According to PBEsol, Ga₂SbSe₄ (space group I4/m, No. 87) has a lowest zone-center optical phonon frequency (negative if imaginary) of -51.70 cm^-1. At the HSEsol level, WPt₃Zn₂ (space group P4/mmm, No. 123) shows a lowest zone-center optical phonon frequency (negative if imaginary) of 53.84 cm^-1. At the HSE06 level, MgCd7SSe7 (space group P3m1) (-1.5% biaxial strain in the (0001) plane) shows a lowest zone-center optical phonon frequency (negative if imaginary) of 17.82 cm^-1. According to PBEsol, HfAg₂ (space group P4/nmm, No. 129) (pressure: 7.5 GPa) has a lowest zone-center optical phonon frequency (negative if imaginary) of 74.10 cm^-1. According to r²SCAN, Cu₄MnSe₄ (space group I-42m, No. 121) (pressure: 8 GPa) has a lowest zone-center optical phonon frequency (negative if imaginary) of 57.70 cm^-1. According to HSE06, Ni₄GeSi (space group P4/mmm, No. 123) has a lowest zone-center optical phonon frequency (negative if imaginary) of 142.2 cm^-1. According to MACE-MPA-0 (machine-learned potential), ZrPbO₄ (space group I4₁md, No. 109) has a lowest zone-center optical phonon frequency (negative if imaginary) of 59.10 cm^-1. According to SevenNet-l3i5 (machine-learned potential), full-Heusler TiFe₂Sn has a lowest zone-center optical phonon frequency (negative if imaginary) of 107.6 cm^-1.